Calculated properties

formula  symmetry  case  method  remark  result
PbVAsO₆  P312  neutral v_O, 27-atom cell, μ_i = μ_i(pure element)  DFT-HSE06  doubtful: it includes the strain energy of another functional's geometry  formation energy E_f 0.7 eV
layered perovskite SRO214(001)  I4/mmm  thickness t = 12.7 Å  DFT-PBEsol  -  electronic density of states near the Fermi level (within about 0.2 eV) 0.495 states/eV per atom
Hf₅VRu₄(110)  P4/mmm  thickness t = 9.1 Å  DFT-HSE06  -  electronic density of states near the Fermi level (within about 0.2 eV) 0.408 states/eV per atom; electron spin polarization in an energy window around E_F 5.02 %; largest atomic spin magnetic moment 2.695 μB
Y₂PTe  R3m  S_P, S doping level: 14.3%  DFT-r2SCAN  -  electronic density of states near the Fermi level (within about 0.4 eV) 0.418 states/eV per atom
strontium pyroniobate(110)  C2/m  thickness t = 16.9 Å  r2SCAN+D3(BJ)  -  γ_surf 0.7 J/m²
TiCo₃Al₂  Cmmm  neutral V_Ti, 36-atom simulation cell  PBEsol+DMFT  -  largest screened d-shell local moment in the paramagnetic phase 0.186 μB; maximum equal-time d-shell moment 1.587 μB
Hg₃InGa₂Te₃I₃  P31m  -  r2SCAN+D3(BJ)  -  ρ_calc 6.493 g cm⁻³; average nearest-neighbor distance 2.684 angstrom; unit-cell parameter a 7.276 angstrom; unit-cell edge length c 9.035 angstrom; average distance d_avg from Ga to the 4 nearest atoms 2.629 angstrom; average distance d_avg from In to the 4 nearest atoms 2.798 angstrom
In2GaTe2Se  Imm2  (100) surface, 8.4 Å film  DFT-HSE06  doubtful: it includes the strain energy of another functional's geometry  γ_surf 0.3 J/m²
CaCdPH(112̄0)  P6₃mc  thickness t = 8.4 Å  HISS  -  calculated electronic band gap 2.6 eV
Rh2CoCu2Al5  Amm2  (010) surface, 4.2 Å film  EV93  -  workfunction 4.3 eV
BaPdIn  C2/m  (001) surface, 22.8 Å film  DFT-r2SCAN  -  workfunction 2.2 eV
La6CN2O3  C2/m  neutral La vacancy (next to 3 N and 3 O), 36-atom cell, from the pure elements  WC  doubtful: it includes the strain energy of another functional's geometry  formation energy E_f 3.6 eV
Mo₃VS₅Se₃  Pm  neutral vanadium antisite on the Se site (site 2 of 3), 24-atom simulation cell  r2SCAN+D3(BJ)  doubtful  electronic density of states near the Fermi level (within about 0.4 eV) 0.172 states/eV per atom; electron spin polarization in an energy window around E_F -5.85 %; total spin magnetic moment of the cell 0.948 μB; largest atomic spin magnetic moment 1.782 μB
Cu₆MoO₈  Pm3̄  neutral Heᵢ, 30-atom simulation cell  DFT-HSE06  -  total spin magnetic moment of the cell 16 μB; largest atomic spin magnetic moment 1.403 μB
Ge₇C  P4̄3m  -  DFT-r2SCAN  -  ρ_calc 5.462 g cm⁻³; average nearest-neighbor distance 2.232 angstrom; unit-cell parameter a 5.409 angstrom; average distance d_avg from C to the 4 nearest atoms 2.116 angstrom; average distance d_avg from Ge to the 4 nearest atoms 2.382 angstrom
Rb₃BAs₂(110)  C2/c  thickness t = 19.5 Å  PBEsol+D3  -  electron affinity (EA) 1.1 eV